First-principles data

Within ωB97M-V//ωB97X-D3(BJ), the removal of one hydrogen atom from an isolated BH3(CO) molecule to leave BH2(CO) (remark: not checked against measurements) is found to have a D_0 of 3.30 eV.
Within scalar-relativistic r2SCAN, the Ge–Pb pair (neutral atoms, isolated) (spin-polarized (unrestricted), lowest state found) is found to have a ⟨S^2⟩ at 0.8 Å separation of 0.00, a ⟨S^2⟩ at 0.9 Å separation of 0.00, a ⟨S^2⟩ at 1 Å separation of 0.00, a ⟨S^2⟩ at 1.1 Å separation of 0.00, a ⟨S^2⟩ at 1.2 Å separation of 0.00 and a ⟨S^2⟩ at 1.3 Å separation of 0.00.
Within DD-RSH-CAM, Ti on Zr's site in HfZrO4 (P21) (an ordered alloy) is found to have a nearest-neighbor Ti-O distance (charge state +2) of 1.84 Å, a distance of the Ti atom from the lattice site, charge +2 of 0.39 Å, a nearest-neighbor Ti-O distance (charge state 0) of 1.83 Å, a distance of the Ti atom from the lattice site, charge 0 of 0.17 Å, a nearest-neighbor Ti-O distance (charge state -1) of 2.02 Å and a distance of the Ti atom from the lattice site, charge -1 of 0.10 Å.
SiH4 adsorbed on Si(100)-(2×1), with one H on each dimer atom (coverage 0.85 per nm², intact) was studied in r2SCAN+rVV10, where its Bader net charge on the adsorbed molecule or its fragments equals -0.01 e and its vacuum level shift upon adsorption equals 0.00 eV.
Within transition-state theory with Eckart tunneling on PBE0-D3(BJ)//ωB97X-D3(BJ), the abstraction TiBr4(g) + H(g) → TiBr3(g) + HBr(g) (remark: not checked against measurements) is found to have a log10 k at 100 °C (high-pressure limit, k in cm³ molecule⁻¹ s⁻¹) of -10.9, a log10 k at 200 °C (high-pressure limit, k in cm³ molecule⁻¹ s⁻¹) of -10.6, a log10 k at 300 °C (high-pressure limit, k in cm³ molecule⁻¹ s⁻¹) of -10.4 and a log10 k at 400 °C (high-pressure limit, k in cm³ molecule⁻¹ s⁻¹) of -10.2.
Within r2SCAN+rVV10//rev-vdW-DF2, atomic Ru adsorbed on Ru(0001) precovered with 1.9 C6H6 per nm² (1.59 nm² of surface per periodic cell) (remark: the same calculation in rev-vdW-DF2 missed its lab check on clean surfaces) is found to have an E_f vs. bulk Ru of 1.61 eV.
Within r2SCAN, an O atom (bonded to 2 In and 1 Ga; 3.14 Å from the defect) at an O vacancy holding one H (charge -1; as H on metal; the missing O was bonded to 1 In, 1 Ga and 1 Zn; nearest metals In at 2.0 Å, Zn at 2.0 Å, Ga at 2.0 Å, Ga at 3.0 Å and Zn at 3.7 Å) in InGaZnO4 in a low-density amorphous state at 4.75 g/cm³ (remark: such values missed their lab check; a learned potential made the glass; it may ionize in a larger cell; metals trap two of the electrons, and in HSE06 such forms are almost never as stable as charge +1) is found to have an oxygen-17 quadrupolar coupling C_Q of -5.32 MHz and an asymmetry η_Q of the quadrupole coupling tensor of 0.86.
gaseous Mo(N2) (name: (dinitrogen)molybdenum) was studied in B2GP-PLYP-D3(BJ)//ωB97X-D3(BJ), where its septet → quintet electronic energy change ΔE_el equals 0.70 eV.
electron-impact dissociative attachment of AlFCl gas forming AlF and Cl⁻ was studied in B2GP-PLYP-D3(BJ)//ωB97X-D3(BJ) (remark: not checked against measurements), where its thermochemical threshold E_th(0 K) equals -0.62 eV.
Within transition-state theory on r2SCAN+rVV10, the reaction Si-C + HF → Si-F + H-C of one molecule with one Si-C bond in amorphous hydrogenated silicon carbonitride (a-SiCN:H) containing 39 at.% hydrogen (Si36N22C28H54 model) (for one 1.87 Å bond chosen for a low-energy transition state, attacked Si bonded to 4 C, leaving C bonded to 1 H and 3 Si at 85°, 104° and 123° to that bond) (remark: not checked against measurements; the glass is a bond-switching model; no tunnelling or back reaction) is found to have a log10 of the pre-exponential factor in s⁻¹ at 25 °C, including the zero-point contribution of 14.5, a log10 of the reaction rate constant k in s⁻¹ at 400 °C, starting from the molecular precursor state beside the bond of 5.0, a reaction rate per bond at 400 °C in equilibrium with a gas reservoir at 1 bar (log10 of the value in s⁻¹) of 2.3, a log10 of the pre-exponential factor in s⁻¹ at 400 °C, including the zero-point contribution of 13.4, a log10 of the reaction rate constant k in s⁻¹ at 900 °C, starting from the molecular precursor state beside the bond of 8.3 and a reaction rate per bond at 900 °C in equilibrium with a gas reservoir at 1 bar (log10 of the value in s⁻¹) of 3.9.
Within harmonic transition-state theory on r2SCAN+rVV10//rev-vdW-DF2, the reaction CCH2CH2C* + O* → CCH2CHC* + OH* on Ir(211) (remark: the same calculation in rev-vdW-DF2 missed its lab check on barriers) is found to have a log10(k_f/s⁻¹) at 200 °C, per site at unit coverages of -0.2, a log10(k_f/s⁻¹) at 300 °C, per site at unit coverages of 2.2, a log10(k_f/s⁻¹) at 400 °C, per site at unit coverages of 3.8 and a log10(k_rev/s⁻¹) at 300 °C, per site at unit coverages of 3.0.
Within ωB97M-V//r2SCAN+rVV10, atomic O adsorbed on amorphous Al2O3 with 7.2 F per nm² (surface coverage 0.90 /nm²) (remark: not checked against measurements; one small patch, and a learned potential made the glass; the surface is metastable, as it has a lower form; a bond of the surface opens) is found to have an adsorption energy E_ads (negative = exothermic) of -2.08 eV and an adsorption energy E_ads, with ½ E(O2) as the adsorbate reference of 0.60 eV.
Randomly located iridium vacancy defects (V_Ir) in IrSi (Pnma) (defect-to-lattice-site ratio 3.0:100, corresponding to 6% of the iridium positions) was studied in r2SCAN on PBEsol geometries, where its approximate Si share of the projected DOS at the Fermi level equals 10 % and its approximate Ir share of the projected DOS at the Fermi level equals 90 %.
Within CCSD(T)//PBE0-D3(BJ), the gas-phase reaction WF4Cl2 → WF3Cl2 + F is found to have a BDE at 298 K of 421.9 kJ mol⁻¹.
Within r2SCAN+rVV10, one CH4 molecule in hydrogenated amorphous carbon (a-C:H, 36 at.% H, C96H54 cell) (lowest-energy solute site in one amorphous cell, centred 2.32 Å from the nearest atom of the solute-free host, minimum solute–host separation r(H–H) = 1.84 Å) (remark: not checked against measurements; the glass is a bond-switching model) is found to have an insertion energy (from the gas phase, negative when bound) of 0.37 eV and a zero-point energy correction to the solution energy of 0.12 eV.
Within ωB97M-V/SMD//B3LYP-D4 with no outer waters, [Cd(H2O2)(OH)2(H2O)2](aq) (distorted square pyramidal, singlet, ligand bound by 1 OH, protonated at O and coordinated O; ligand, in any protonation state: peroxide) is found to have a HOMO energy level (E_HOMO) of -10.008 eV, an energy of the lowest unoccupied molecular orbital (which may be diffuse) of 0.468 eV, a continuum solvation energy of -195.0 kJ mol⁻¹ and an electric dipole moment of 15.49 D.
Decohesion between adjacent (110) planes in NaCl (Fm-3m) (both surfaces Na–Cl terminated, initial interplanar distance 1.98 Å at the cleavage plane) was studied in r2SCAN (remark: not checked against measurements), where its relaxed cleavage energy (sum over both faces, 1×1 cell) equals 0.804 J/m^2, its ideal work of separation W_sep to create two unrelaxed surfaces equals 0.858 J/m^2, its maximum traction under rigid separation equals 4.89 GPa, its displacement jump at peak traction equals 0.6 Å and its rigid separation energy per cut bond equals 0.30 eV.
the dissociation step [Pt(OH)3(H2O)3]⁺ = [Pt(OH)4(H2O)2] + H⁺ (aqueous) was studied in LC-ωPBE-D3(BJ)/SMD//B3LYP-D4 with no outer waters and a literature proton hydration energy (remark: the same calculation in ωB97M-V/SMD missed its lab check; the method's mean absolute error on like measurements is 4.1 log units), where its pKa (25 °C) equals 2.9.
HfO2 in the monoclinic P21/c phase, V substituting on 12.5% of cation sites and N on 6.25% of anion sites (zero external stress, random alloy modelled by one Hf28V4O60N4 SQS) was studied in r2SCAN+rVV10 (remark: not checked against measurements), where its pseudocubic short-axis length equals 5.074 Å, its second-longest pseudocubic lattice parameter equals 5.126 Å and its pseudocubic long-axis length equals 5.283 Å.
Within harmonic transition-state theory on r2SCAN+rVV10//rev-vdW-DF2, the reaction Mo(acac)2* + O* → Mo(acac)* + CH3C(O)2CHC(CH3)O* on Mo(110) (acac: acetylacetonate) (remark: the same calculation in rev-vdW-DF2 missed its lab check on barriers; the saddle has no imaginary mode on a rigid slab; the saddle is only one stage's, and another may be higher; DFT didn't follow the whole path) is found to have a log10(k_f/s⁻¹) at 200 °C, per site at unit coverages of -22.2, a log10(k_f/s⁻¹) at 300 °C, per site at unit coverages of -16.3, a log10(k_f/s⁻¹) at 400 °C, per site at unit coverages of -12.2 and a log10(k_rev/s⁻¹) at 300 °C, per site at unit coverages of -0.5.
the reaction AlClI3* → AlClI2* + I* on Al/Rh-terminated RhAl(110) was studied in optB88-vdW//rev-vdW-DF2 (remark: the same calculation in rev-vdW-DF2 missed its lab check; the saddle is mainly another motion than the bond's breaking; further bonds break past the saddle), where its forward activation barrier from the adsorbed reactant equals 0.12 eV.
Indium substituting for hafnium in monoclinic HfO2 (P21/c) (N↑ − N↓ equivalent to 1 μB at q = 0 and 0 μB at q = -1) was studied in DD-r2SCAN (remark: the same atoms are lower as another defect; the host also self-traps holes; such values missed their lab check), where its Franck-Condon photoionization energy for hole release from charge 0 equals 2.53 eV.
Within DD-PBE0, H interstitial in 4:2:3 (In:Ga:Zn) amorphous In-Ga-Zn oxide (averaged across sites) (remark: a learned potential made the glass; not checked against measurements; leaves out levels buried in the valence band, so may be too shallow; some of its traps are shallow in r2SCAN, and may ionise in a larger cell) is found to have a filled Kohn-Sham defect level relative to the conduction band minimum (charge -1, as a hydroxyl beside two trapped electrons) of -1.45 eV.
Within DD-r2SCAN, a missing germanium atom in zinc-blende Si0.5Ge0.5 (F-43m) (ordered alloy, total magnetic moment 2 μB for q = -2 and 1 μB for q = -3) (remark: the same atoms are lower as another defect; the spin is unsure; it has rearranged away from the named sites) is found to have a ΔQ (-2/-3) of 11.81 amu^½ Å and a ΔR_max between charge states -2 and -3 of 1.86 Å.
Niobium substituting for tin in rutile SnO2 (P42/mnm) (in the q = +1 charge state) was studied in HSE06 (partly with r2SCAN force constants) + T-matrix (remark: not checked against measurements; the defect's scattering is probably a little low; a weak resonance can come from the cell's size; the change in the bonds probably reaches beyond the atoms calculated), where its resonant frequency of phonon–defect scattering equals 2.6 THz.
Within LAK on r2SCAN geometries, an O atom (bonded to 1 In, 1 Ga and 2 Zn; 3.73 Å from the defect) at interstitial H (charge +1; as a hydroxyl; nearest metals Zn at 2.3 Å, In at 2.5 Å, Zn at 2.6 Å, In at 2.7 Å and Zn at 3.2 Å) in amorphous mixed oxide of indium, gallium and zinc in the atomic proportions 1:1:2 (remark: such values missed their lab check; a learned potential made the glass) is found to have an oxygen-17 quadrupolar coupling C_Q of -1.49 MHz.
the surface dissociation step SiFI* + * → SiI* + F* on Ni/Si-terminated NiSi(111) was studied in r2SCAN+rVV10//rev-vdW-DF2 (remark: not checked against measurements; the surface itself rearranges; an adsorbate has partly split), where its surface reaction energy ΔE, each adsorbate in its own cell equals -0.77 eV.
Within r2SCAN+rVV10, a C atom (bonded to H, 2 C and N; one of 2 alike) of intact adsorbed SiH3(NiPr2) on dehydrated amorphous SiO2 with strained, exposed Si sites and 1.4 free OH/nm² (at a coverage of 0.69/nm²) (remark: one small patch, and a learned potential made the glass; the surface is metastable, as it has a lower form; at best metastable, as a reacted form is lower) is found to have a C-H bond distance of 1.09 Å, a d_C-C of 1.52 Å, a C-N bond distance of 1.54 Å and a Δz above the uppermost heavy atom of the adsorbate-free surface of 0.8 Å.
gaseous AlFCl2 (name: dichlorofluoroaluminium) was studied in PBE0-D3(BJ)//ωB97X-D3(BJ), where its first vertical ionization energy equals 11.89 eV and its adiabatic ionization energy (AIE) equals 11.46 eV.
Within PBE0-D3(BJ)//ωB97X-D3(BJ), the gas-phase abstraction Ir(EtCp)(cod) + OH → Ir(cyclo[C(CHCH3)CHCHCHCH])(cod) + H2O (cod: 1,5-cyclooctadiene) (remark: the same calculation in ωB97M-V missed its lab check on activation energies) is found to have an enthalpy of activation at 298 K (doublet pathway, from separated reactants) of -32.1 kJ mol⁻¹.
Within ωB97M-V//r2SCAN+rVV10, the reaction ScCl2* + F* + SiCl4(g) → ScCl3* + SiFCl3(g) at a top Sc atom (originally bonded to 6 F) on ScF3 (100) facet at its site of sixfold coordination (simulation cell with a 1.62 nm² cross-section parallel to the surface) (remark: not checked against measurements; a state may be metastable) is found to have a ΔE_uptake of the ligand of 0.12 eV.
Within r2SCAN+rVV10, the reaction ZnH* + F* + SiH4(g) → ZnH2* + SiH3F(g) at a top Zn atom (originally bonded to 5 F) on ZnF2(110) surface (simulation cell with a 1.65 nm² cross-section parallel to the surface) (remark: not checked against measurements; a state may be metastable) is found to have a ΔE_uptake of the ligand of 0.36 eV.